orthorhombic ordered W<sub>0.5</sub>Mo<sub>0.5</sub>Si<sub>2</sub> in Cmme, no. 67, (110) surface plane, thickness t = 3.9 Å / WC / work function φ: 4.94 eV
Hf3Sb2S3 in P-62m, (10-10) surface, 18.8 Å film / LDA / work function φ: 4.61 eV
germanium monotelluride, (100) film, thickness ≈ 12 Å, Cd substituted for the outermost Ge / LDA / work function φ: 4.99 eV
VCrBr6, sheet / WC / work function φ: 5.73 eV
tin(IV) sulfide, Cl dopant on a S site in a sheet, 1 out of 24 / PBEsol+D3 / work function φ: 5.36 eV
HfZrO<sub>3</sub>Te, neutral Zr vacancy defect in a sheet, 24 atoms/cell / PBEsol (remark: doubtful) / work function φ: 5.31 eV
orthorhombic HfMoSi in Pnma, no. 62, (010) surface plane, thickness t = 6.9 Å / PBEsol / work function φ: 4.01 eV
trigonal Zr<sub>2</sub>NbN<sub>3</sub> in P-3m1, no. 164, (10-10) surface plane, thickness t = 5.6 Å / PBEsol / work function φ: 3.24 eV
ordered Sb<sub>2</sub>S<sub>1.5</sub>Te<sub>1.5</sub>, N dopant on a S site (5-fold site) in a sheet, 1 out of 6 / PBEsol (remark: doubtful) / work function φ: 5.08 eV
orthorhombic Na<sub>2</sub>CuO<sub>2</sub> in Immm, no. 71, (010) surface plane, thickness t = 4.5 Å / r2SCAN / work function φ: 2.82 eV
metallic lithium, (0001) film, thickness ≈ 10 Å, Au substituted for the outermost Li / PBEsol / work function φ: 4.57 eV
tetragonal Ag<sub>2</sub>Cu<sub>2</sub>Al in I4mm, no. 107, (110) surface plane, thickness t = 4.2 Å / PBE+D4 / work function φ: 4.56 eV
hexagonal cobalt monoaluminide in P-6m2, no. 187, (11-20) surface plane, thickness t = 6.8 Å / LDA / work function φ: 4.20 eV
orthorhombic ordered NiGe<sub>0.5</sub>Si<sub>0.5</sub> in Pmc2<sub>1</sub>, no. 26, (010) surface plane, thickness t = 11.5 Å / revPBE / work function φ: 3.92 eV
TiTaC2 in R-3m, (11-20) surface, 7.7 Å film / PBE / work function φ: 3.60 eV
monoclinic TaSnSe<sub>4</sub> in P2/m, no. 10, sheet, 2 monolayers / LDA / work function φ: 5.59 eV
TiSSe, sheet / optB88-vdW (remark: doubtful) / work function φ: 5.52 eV
gray arsenic in R-3m, no. 166, sheet, 4 monolayers / LDA / work function φ: 4.37 eV; vs expt.: As (R-3m): work function = 3.75 eV (photoelectric)
1T-titanium(IV) selenide, sheet, 1 monolayer / LDA / work function φ: 5.60 eV
tetragonal ordered MgSn<sub>0.5</sub>Si<sub>0.5</sub>N<sub>2</sub> in I-4, no. 82, (100) surface plane, thickness t = 11.8 Å / LDA / work function φ: 5.70 eV
cubic NiCu<sub>2</sub> in Fm-3m, no. 225, (111) surface plane, thickness t = 12.7 Å / vdW-DF-cx / work function φ: 5.21 eV
HgSb4 in P21/c, (001) surface, 19.1 Å film / PBEsol / work function φ: 4.40 eV
orthorhombic WMo<sub>2</sub> in Cmmm, no. 65, (010) surface plane, thickness t = 13.2 Å / LDA / work function φ: 4.96 eV
NbCrN in P4/nmm, (100) surface, 7.5 Å film / r2SCAN (remark: doubtful: the cells may be in different spin or electronic states, so their differences needn't come from the stated change) / work function φ: 3.97 eV